Calculated properties

Within r²SCAN+rVV10, Br replacing Se (site 1 of 3) in ordered GaTe₀.₂₅Se₀.₇₅ (No. 156) (under +2.4% of biaxial strain in the (0001) plane, 1 in 12) (remark: doubtful: the moment doesn't fit the electron count, so bands are partly filled on this k-mesh) is found to have a net spin magnetisation per cell of 0.556 Bohr magnetons and a largest local spin magnetic moment μ_spin of 0.029 Bohr magnetons.
Fe replacing Mn in manganese dioxide (MnO₂) (No. 102) (1 in 12) was studied in PBE, where its net spin magnetisation per cell equals 1 Bohr magnetons and its largest local spin magnetic moment μ_spin equals 2.545 Bohr magnetons.
Within PBEsol, a neutral H interstitial in Mg3ZnO4 (R-3m) (32-atom cell) (remark: doubtful) is found to have a net spin magnetisation per cell of 0.124 Bohr magnetons and a largest local spin magnetic moment μ_spin of 0.018 Bohr magnetons.
Ta substituting for Te in WTeO6 (R-3) (under +1% of biaxial strain in the (0001) plane (on the ordered crystal's own axes), 1 in 4) was studied in LDA (remark: doubtful: the moment doesn't fit the electron count, so bands are partly filled on this k-mesh), where its net spin magnetisation per cell equals 0.735 Bohr magnetons and its largest local spin magnetic moment μ_spin equals 0.027 Bohr magnetons.
Within r2SCAN, a neutral La vacancy defect in hexagonal lanthanum chloride (24-atom cell) is found to have a net spin magnetisation per cell of 3 Bohr magnetons and a largest local spin magnetic moment μ_spin of 0.356 Bohr magnetons.
As substituting for S in BaS2 (C2/c) (6.25% As) was studied in PBE (remark: doubtful), where its net spin magnetisation per cell equals 1 Bohr magnetons.
Within PBEsol, N replacing O in cubic perovskite barium zirconate (8.33% N) is found to have a net spin magnetisation per cell of 1 Bohr magnetons.
Neutral interstitial H in ordered MgS₀.₂₅Te₀.₇₅ (No. 156) (32-atom cell) was studied in PBE+D3(BJ), where its net spin magnetisation per cell equals 1 Bohr magnetons and its largest local spin magnetic moment μ_spin equals 0.195 Bohr magnetons.